Calculated properties

Sr3SnSe4 (Cmmm)
functional: DFT (LDA)
hole mass (harmonic mean over directions): 0.694 m_e

tetragonal Rb2TaSCl5 (I4mm, no. 107)
functional: WC
remark: doubtful
hole mass (harmonic mean over directions): 1.949 m_e